{"formula": "LBO (lithium triborate)", "case": "H_i", "xc": "the study of a defect (r2SCAN, against HSE06's band edges)", "E_f(defect) at E_F = (E_V + E_C)/2 for the most favorable chemical potentials [eV]": 2.12}
{"formula": "β-GeSe2", "sg": "P21/c", "case": "As on Se's site", "xc": "the study of a defect (r2SCAN+rVV10, against HSE06's band edges)", "E_f(defect) at E_F = (E_V + E_C)/2 for the most favorable chemical potentials [eV]": 1.06}
{"formula": "ordered Mg0.5Hg0.25Cd0.25Se", "sg": "I-42m", "case": "H_i", "xc": "the study of a defect (r2SCAN+rVV10, against HSE06's band edges)", "E_f(defect) at E_F = (E_V + E_C)/2 for the most favorable chemical potentials [eV]": 1.23}
{"formula": "Al4Ga2AuCu5O12", "sg": "P2/m", "case": "N_O", "xc": "the study of a defect (r2SCAN, against HSE06's band edges)", "E_f(defect) at E_F = (E_V + E_C)/2 for the most favorable chemical potentials [eV]": 2.99}
{"formula": "corundum-type Ta2Mg4O9", "sg": "P-3c1", "case": "Cu_i", "xc": "the study of a defect (r2SCAN, against HSE06's band edges, with one trapped carrier's self-interaction removed)", "E_f(defect) at E_F = (E_V + E_C)/2 for the most favorable chemical potentials [eV]": 2.42, "mid-gap formation enthalpy ΔH_f of the Cu interstitial (Δμ_Cu = 0 relative to the element) [eV]": 2.42}
{"formula": "AlBeMgCuS4", "sg": "Pc", "case": "Ni_Cu", "xc": "the study of a defect (r2SCAN, against HSE06's band edges)", "E_f(defect) at E_F = (E_V + E_C)/2 for the most favorable chemical potentials [eV]": 0.50}
{"formula": "Mg3Te2I2", "sg": "P-3m1", "case": "H_i", "xc": "the study of a defect (r2SCAN+rVV10, against HSE06's band edges, with one trapped carrier's self-interaction removed)", "E_f(defect) at E_F = (E_V + E_C)/2 for the most favorable chemical potentials [eV]": 2.23}
{"formula": "Al2InBeAsSe3S", "sg": "P1", "case": "N_Se", "xc": "the study of a defect (r2SCAN, against HSE06's band edges, with one trapped carrier's self-interaction removed)", "E_f(defect) at E_F = (E_V + E_C)/2 for the most favorable chemical potentials [eV]": 2.12}
{"formula": "GaAl2Te3", "sg": "C2/m", "case": "Sb on Te's site", "xc": "the study of a defect (r2SCAN+rVV10, against HSE06's band edges)", "E_f(defect) at E_F = (E_V + E_C)/2 for the most favorable chemical potentials [eV]": 0.42}
{"formula": "ordered GeTe0.25Se0.75", "sg": "Pmn2_1", "case": "H_i", "xc": "the study of a defect (r2SCAN+rVV10, against HSE06's band edges)", "E_f(defect) at E_F = (E_V + E_C)/2 for the most favorable chemical potentials [eV]": 1.55}
{"formula": "KIrS2", "sg": "P-3m1", "case": "interstitial H", "xc": "the study of a defect (r2SCAN, against HSE06's band edges)", "E_f(defect) at E_F = (E_V + E_C)/2 for the most favorable chemical potentials [eV]": 2.17, "formation energy of interstitial H⁺ with the Fermi level at the valence band maximum (H2 gas reference) [eV]": 0.97}
{"formula": "Sr3SbI3", "sg": "I4_132", "case": "Te_I", "xc": "the study of a defect (r2SCAN, against HSE06's band edges, with one trapped carrier's self-interaction removed)", "E_f(defect) at E_F = (E_V + E_C)/2 for the most favorable chemical potentials [eV]": 0.72}
{"formula": "double perovskite barium indium tantalate", "case": "K_Ba", "xc": "the study of a defect (r2SCAN, against HSE06's band edges, with one trapped carrier's self-interaction removed)", "E_f(defect) at E_F = (E_V + E_C)/2 for the most favorable chemical potentials [eV]": -0.88}
{"formula": "thallium indium disulfide-III", "case": "Cd_In", "xc": "the study of a defect (r2SCAN+rVV10, against HSE06's band edges)", "E_f(defect) at E_F = (E_V + E_C)/2 for the most favorable chemical potentials [eV]": 0.12}
{"formula": "Al2BeZn5Cu2Se4S6", "sg": "C222", "case": "As_Se", "xc": "the study of a defect (r2SCAN, against HSE06's band edges, with one trapped carrier's self-interaction removed)", "E_f(defect) at E_F = (E_V + E_C)/2 for the most favorable chemical potentials [eV]": 0.54}
{"formula": "HfTl4S4", "sg": "P-1", "case": "P_S", "xc": "the study of a defect (r2SCAN+rVV10, against HSE06's band edges)", "E_f(defect) at E_F = (E_V + E_C)/2 for the most favorable chemical potentials [eV]": 0.85}
{"formula": "N3H12CsSn4Cl12", "sg": "P1", "case": "S_Cl", "xc": "the study of a defect (r2SCAN+rVV10, against HSE06's band edges, with one trapped carrier's self-interaction removed)", "E_f(defect) at E_F = (E_V + E_C)/2 for the most favorable chemical potentials [eV]": 0.11}
{"formula": "InLi3Se2Cl2", "sg": "P-4m2", "case": "V_Li", "xc": "the study of a defect (r2SCAN+rVV10, against HSE06's band edges)", "E_f(defect) at E_F = (E_V + E_C)/2 for the most favorable chemical potentials [eV]": 0.53}
{"formula": "Ca3SbBO3", "sg": "P6_3/mmc", "case": "N_O", "xc": "the study of a defect (r2SCAN, against HSE06's band edges, with one trapped carrier's self-interaction removed)", "E_f(defect) at E_F = (E_V + E_C)/2 for the most favorable chemical potentials [eV]": 0.78}
{"formula": "MgBiYSiO6", "sg": "Pc", "case": "Na_i", "xc": "the study of a defect (r2SCAN, against HSE06's band edges, with one trapped carrier's self-interaction removed)", "E_f(defect) at E_F = (E_V + E_C)/2 for the most favorable chemical potentials [eV]": 5.18, "mid-gap formation enthalpy ΔH_f of the Na interstitial (Δμ_Na = 0 relative to the element) [eV]": 3.25}
{"formula": "Cu2GaBTe4", "sg": "I-4", "case": "interstitial H", "xc": "the study of a defect (r2SCAN+rVV10, against HSE06's band edges)", "E_f(defect) at E_F = (E_V + E_C)/2 for the most favorable chemical potentials [eV]": 0.90}
{"formula": "Be4HgTe5", "sg": "I-4m2", "case": "H_i", "xc": "the study of a defect (r2SCAN, against HSE06's band edges)", "E_f(defect) at E_F = (E_V + E_C)/2 for the most favorable chemical potentials [eV]": 1.66}
{"formula": "Y7As3Se6", "sg": "C2/m", "case": "Cl_Se", "xc": "the study of a defect (r2SCAN+rVV10, against HSE06's band edges)", "E_f(defect) at E_F = (E_V + E_C)/2 for the most favorable chemical potentials [eV]": -0.75}
{"formula": "Hg2CuBS4", "sg": "I-4", "case": "H_i", "xc": "the study of a defect (r2SCAN, against HSE06's band edges)", "E_f(defect) at E_F = (E_V + E_C)/2 for the most favorable chemical potentials [eV]": 1.11}
{"formula": "Al3BeMgBO8", "sg": "Pmn2_1", "case": "Ne_i", "xc": "the study of a defect (r2SCAN, against HSE06's band edges)", "E_f(defect) at E_F = (E_V + E_C)/2 for the most favorable chemical potentials [eV]": 3.28, "formation energy of the interstitial with the Fermi level at midgap, referenced to the pure element [eV]": 3.28}
{"formula": "ZnYAsO", "sg": "R-3m", "case": "H_i", "xc": "the study of a defect (r2SCAN, against HSE06's band edges)", "E_f(defect) at E_F = (E_V + E_C)/2 for the most favorable chemical potentials [eV]": 0.40}
{"formula": "ordered Hf0.25Zr0.75O2", "sg": "P-1", "case": "Li_i", "xc": "the study of a defect (r2SCAN, against HSE06's band edges, with one trapped carrier's self-interaction removed)", "E_f(defect) at E_F = (E_V + E_C)/2 for the most favorable chemical potentials [eV]": -0.61, "mid-gap formation enthalpy ΔH_f of the Li interstitial (Δμ_Li = 0 relative to the element) [eV]": -1.22}
{"formula": "SnMgPb2Ca2Te6", "sg": "C2/m", "case": "H_i", "xc": "the study of a defect (r2SCAN+rVV10, against HSE06's band edges)", "E_f(defect) at E_F = (E_V + E_C)/2 for the most favorable chemical potentials [eV]": 1.67}
{"formula": "TaGaPbSrO6", "sg": "R3", "case": "Zn_Ga", "xc": "the study of a defect (r2SCAN, against HSE06's band edges)", "E_f(defect) at E_F = (E_V + E_C)/2 for the most favorable chemical potentials [eV]": 0.40}
{"formula": "CuBS2", "sg": "I-42d", "case": "P_S", "xc": "the study of a defect (r2SCAN, against HSE06's band edges)", "E_f(defect) at E_F = (E_V + E_C)/2 for the most favorable chemical potentials [eV]": 0.82}
{"formula": "DyKO2", "sg": "R-3m", "case": "N_O", "xc": "the study of a defect (r2SCAN, against HSE06's band edges)", "E_f(defect) at E_F = (E_V + E_C)/2 for the most favorable chemical potentials [eV]": 1.72}
{"formula": "CsSbO2", "sg": "C2/c", "case": "Ge_Sb", "xc": "the study of a defect (r2SCAN+rVV10, against HSE06's band edges, with one trapped carrier's self-interaction removed)", "E_f(defect) at E_F = (E_V + E_C)/2 for the most favorable chemical potentials [eV]": 1.26}